Simulation summary

Calculations on a 2D sheet of rhombohedral gallium(II) telluride (R3m, #160) (1-layer) with PBE+D3(BJ) yield an EA of 3.79 eV.
Calculations on a neutral O vacancy (site 6 of 6) in Ga3AlO6 (Cm) (30-atom cell) with GGA-PBEsol yield an average displacement of first-nearest-neighbor atoms away from the defect site of -0.035 angstrom and a maximum host-atom displacement Δr_max of 0.404 angstrom.
With GGA-PBEsol, we obtain for tetragonal Cd₄MgZn₃Te₈ (I4̄m2, #119) an electron band mass of 0.08 mₑ.
Calculations on a neutral Fe-on-Zn antisite in ZnFe2O4 (I41/amd) (28-atom cell) with PBE0 (remark: doubtful: the moment doesn't fit the electron count, so bands are partly filled on this k-mesh) yield a theoretical width of the largest electronic gap close to E_F of 1.992 eV, a theoretical energy gap between occupied and unoccupied states of 0.000 eV, a net spin magnetic moment per cell of 5 Bohr magnetons and a largest on-site spin moment of 4.213 Bohr magnetons. Experimentally, undoped ZnFe2O4 (spinel, Fd-3m) has a band gap of 1.92 eV.
With PBE+D3(BJ), we obtain for orthorhombic titanium(III) oxide chloride (Pmmn, #59) an enthalpy of formation of -2.38 eV per atom. Experimentally, TiOCl (Pmmn) has a formation enthalpy of -180 kcal/mol (298 K).
Calculations on the (110) surface of zinc-blende GaN (F-43m) (20.7 Å film) with GGA-PBEsol yield a surface energy of 1.94 J m-2.
Calculations on 1T-TiSSe with rVV10 yield a mean atomic volume of 21.1 Å³ per atom.
Calculations on tetragonal TiAu₂ (I4/mmm, #139) with r²SCAN yield a density of states within about 0.2 eV of the Fermi energy of 0.451 states/eV per atom, an average Fermi velocity of 3.153 10⁵ m/s, a near-E_F spin polarization of 45.40 % and a largest on-site spin moment of 0.392 Bohr magnetons.